Computed values

Hf4PdC3 (space group P63/mmc) by r²SCAN -> mass per unit volume 12.63 g cm⁻³, energy relative to competing phases 50 meV per atom, E$_{coh}$ per atom 7.55 eV per atom, electronic density of states at the Fermi level N(E$_F$) 0.37 per eV per atom